[HSE06+rVV10 on r2SCAN+rVV10 geometries] single Mn atom on freestanding 1H-MoSe2 monolayer with two adjacent Se column vacancies (four Se atoms missing) (remark: the same calculation in r2SCAN+rVV10 missed its lab check; the path didn't fully converge): relative energy of the permeation transition state (reference: isolated atom) = -2.68 eV, energy difference between the penetration transition state and an adatom on the pristine sheet, positive if the transition state is higher = -2.00 eV
[DFT (r2SCAN)] Pca2₁ HfO2 with Mg on 3.12% and Ta on 6.25% of the cation sites, fully relaxed Hf29Ta2MgO64 supercell, one special quasi-random structure (remark: not checked against measurements): bulk modulus (Voigt–Reuss–Hill average) = 213 GPa, Hill shear modulus, GH = 115 GPa
[HSE06-D3(BJ)//r2SCAN+rVV10 with a CCSD(T) cluster correction] amorphous SiO2 with 2.1 OSiMe3 and 2.1 OH per nm², etch step (*O)3Si(OH) + HF(g) + NH3(g) → (*O)3SiF + H2O(g) + NH3(g) (HF replacing OH, with NH3 as the proton's relay), at the Si that starts bonded to O at 1.60, O at 1.61, O at 1.62 and O at 1.65 Å, whose 1.62 Å bond breaks, 1.45 nm² cell (remark: not checked against measurements; a proton is already shared or passed in the adsorbed state; one patch of a glass that a learned potential made; one site of one small amorphous model): coadsorption energy E_coads of both reactant molecules (negative = bound) = -1.21 eV
[hybrid DFT (HSE06)] diamond-cubic germanium in Fd-3m, #227, indium–gallium defect pair (In_{Ge}–Ga_{Ge}), net magnetization 1 μB (q = -1), 0 μB (q = -2) (remark: the pair isn't bound at some charges; such barriers missed their lab check, and real ones can be far lower): classical barrier for electron capture at charge state -1 (configuration-coordinate diagram) = 0.06 eV
[DFT (r2SCAN)] non-crystalline In-Ga oxide of metal composition In:Ga = 3:1, Ga atom (bonded to 4 O; to 5 O without the defect; 3.54 Å from the defect) at interstitial H (charge +1; as a hydroxyl; nearest metals Ga at 2.4 Å, In at 2.6 Å, In at 2.7 Å, In at 2.8 Å and In at 3.1 Å) (remark: such values missed their lab check; a learned potential made the glass; the sign means little, as η is near 1): ⁷¹Ga C_Q = 9.1 MHz, ηQ = 0.99
[PBEsol on r2SCAN geometries] Hf atom inserted into amorphous Ta50Si20N30, relaxed from the largest voids, site-averaged (remark: the same calculation in r2SCAN missed its lab check; a learned potential made the glass; other atoms move most in some hops; an estimate, as the glass settled further at some sites; a lower path may be missing; single hops understate the barrier to diffusion): dissolution energy at the saddle point of the lowest-barrier hop, relative to bulk Hf = 2.01 eV
[PBEsol (partly with r2SCAN force constants) + T-matrix and Boltzmann transport] α-gallium oxide, iron dopant on a gallium site (Fe_{Ga}), defect conc. 1E20/cm3, q = +2, 3 unpaired e⁻, directional avg., excl. free-carrier scattering (remark: the same calculation in r2SCAN missed its lab check on dopants that give free carriers; leaves out scattering by the defect's spin or reorientation): lattice thermal conductivity at room temperature with defect scattering from the mass difference only = 15.2 W/m·K
[PBEsol on rescaled r2SCAN geometries] orthorhombic nickel monosilicide in Pnma, #62, freestanding [010]-oriented nanowire, 2.04 nm in diameter,, Ni46Si46 per period, 92 atoms in total (remark: not checked against measurements): E − E_bulk per atom at 0 K = 0.336 eV atom⁻¹, excess energy per unit nominal surface area at 0 K = 2.33 J/m2
[DFT (r2SCAN)] m-hafnium oxide, cobalt interstitial (Co_{i}), in the q = -1 charge state (remark: such values missed their lab check, which had only other elements; the frozen core may make Hf's shifts 10 to 20% too large): Hf 4f XPS binding energy shift from the pristine host (initial-state approximation, one atom 4.8 Å away from the defect center) = -0.41 eV
[optB86b-vdW on r2SCAN geometries] Ti2AlN in P63/mmc, Mn migration by the vacancy mechanism, on Al's site, paired with a vacancy of Al: magnetic moment of Mn at the transition state = 3.14 Bohr magnetons
[DFT (r2SCAN)] aluminum nitride in P6_3mc, #186, ordered alloy formed by replacing 1 out of every 8 Al atoms with Sn, wurtzite, neutral Al7SnN8 cell (Cm), pulled along [0001] with lateral and shear stresses relaxed to zero (remark: the cell distorts with no load, and only one orientation of that was followed): interatomic distance of the most elongated Al-N neighbor pair at 11.2% strain in tension = 2.320 Å, interatomic distance of the most elongated Al-N neighbor pair at 11.9% strain in tension = 2.376 Å, interatomic distance of the most elongated Al-N neighbor pair at 12.5% strain in tension = 2.479 Å
[PBEsol ΔSCF on HSE06 geometries] amorphous Al2O3 on amorphous In3GaZn2O8, In atom (bonded to 5 O at 2.20 to 2.46 Å and 1 Al at 2.89 Å; 1.8 Å from the defect's centre; 1.0 Å into the amorphous In3GaZn2O8 from the interface) at an O vacancy (charge 0; 0.6 Å into the amorphous In3GaZn2O8 from the interface) in a stack (remark: atoms' shifts narrowly missed their lab check; one small model of the interface): ΔEB(In 3d) relative to the same atom in the defect-free system = -0.43 eV, initial-state In 3d binding energy shift relative to the same atom in the defect-free structure = 0.06 eV, screening part of the defect-induced In 3d core-level shift (same atom, with vs. without the defect) = -0.49 eV